Simulation summary

According to HSE06 on r2SCAN geometries, a Zn atom (bonded to 4 O; 2.81 Å from the defect) at an O vacancy holding two H (charge +2; as one H on metal and a hydroxyl; the missing O was bonded to 2 Ga and 1 Zn; nearest metals Ga at 1.7 Å, Ga at 2.1 Å, Zn at 2.2 Å, Zn at 3.3 Å and Zn at 3.5 Å) in amorphous Ga-Zn oxide (Ga:Zn = 1:1) (remark: such values missed their lab check; a learned potential made the glass) has a ⁶⁷Zn quadrupole coupling C_Q (eQV_zz/h) of 31.5 MHz. At the HSE06 on r2SCAN geometries level, a Zn atom (bonded to 4 O; 3.85 Å from the defect) at an O vacancy holding one H (charge +1; as H on metal; the missing O was bonded to 1 In and 3 Zn; nearest metals Zn at 1.6 Å, Zn at 2.3 Å, In at 2.3 Å, Zn at 2.9 Å and Zn at 3.6 Å) in amorphous In-Zn-O with In:Zn = 1:2 (remark: such values missed their lab check; a learned potential made the glass; includes a lasting rearrangement of the glass; the sign means little, as η is near 1) shows a ⁶⁷Zn quadrupole coupling C_Q (eQV_zz/h) of -18.5 MHz. At the LAK on r2SCAN geometries level, a Zn atom (bonded to 4 O; 2.28 Å from the defect) at an O vacancy (charge +2; the missing O was bonded to 1 In and 3 Zn; nearest metals Zn at 2.3 Å, Zn at 2.3 Å, Zn at 2.5 Å, In at 2.5 Å and Zn at 3.0 Å) in amorphous In-Zn oxide (In:Zn = 1:1) (remark: such values missed their lab check; a learned potential made the glass; the sign means little, as η is near 1) shows a ⁶⁷Zn quadrupole coupling C_Q (eQV_zz/h) of -18.9 MHz. At the HSE06 on r2SCAN geometries level, a Zn atom (bonded to 4 O; 3.60 Å from the defect) at an O vacancy (charge +2; the missing O was bonded to 3 In and 1 Ga; nearest metals In at 2.0 Å, Ga at 2.2 Å, In at 2.4 Å, In at 2.8 Å and Zn at 3.5 Å) in low-density a-InGaZnO4 (ρ = 4.75 g/cm³) (remark: such values missed their lab check; a learned potential made the glass; the sign means little, as η is near 1) shows a ⁶⁷Zn quadrupole coupling C_Q (eQV_zz/h) of -26.4 MHz. At the r2SCAN level, a Zn atom (bonded to 5 O; to 4 O without the defect; 3.79 Å from the defect) at an O vacancy holding one H (charge -1; as H on metal; the missing O was bonded to 1 In and 3 Zn; nearest metals Ga at 1.5 Å, In at 1.8 Å, Zn at 2.5 Å, Zn at 2.6 Å and Zn at 3.3 Å) in amorphous In-Ga-Zn oxide (In:Ga:Zn = 1:1:4) (remark: such values missed their lab check; a learned potential made the glass; metals trap two of the electrons, and in HSE06 such forms are almost never as stable as charge +1) shows a ⁶⁷Zn quadrupole coupling C_Q (eQV_zz/h) of 15.7 MHz and an asymmetry ηQ of the quadrupole coupling tensor of 0.52. According to HSE06 on r2SCAN geometries, a Zn atom (bonded to 4 O; 3.92 Å from the defect) at an O vacancy holding two H (charge +2; as one H on metal and a hydroxyl; the missing O was bonded to 4 In; nearest metals In at 2.1 Å, In at 2.3 Å, In at 2.6 Å, In at 2.6 Å and In at 3.3 Å) in a-InGaZnO (In:Ga:Zn = 4:2:3) (remark: such values missed their lab check; a learned potential made the glass) has a ⁶⁷Zn quadrupole coupling C_Q (eQV_zz/h) of 17.2 MHz. At the r2SCAN with semicore states level, a Zn atom (bonded to 4 O at 1.92 to 2.17 Å) in a-InGaZnO (In:Ga:Zn = 1:3:6) (defect-free, quenched sample 3) (remark: such values missed their lab check; a learned potential made the glass) shows a ⁶⁷Zn quadrupole coupling C_Q (eQV_zz/h) of 30.4 MHz. According to r2SCAN, a Zn atom (bonded to 4 O; 3.23 Å from the defect) at an O vacancy holding one H (charge +1; as H on metal; the missing O was bonded to 1 In, 1 Ga and 1 Zn; nearest metals Ga at 1.6 Å, In at 2.1 Å, Zn at 2.4 Å, Zn at 3.2 Å and Zn at 3.3 Å) in amorphous In-Ga-Zn oxide (In:Ga:Zn = 1:1:2) (remark: such values missed their lab check; a learned potential made the glass; the sign means little, as η is near 1) has a ⁶⁷Zn quadrupole coupling C_Q (eQV_zz/h) of 33.0 MHz and an asymmetry ηQ of the quadrupole coupling tensor of 0.92.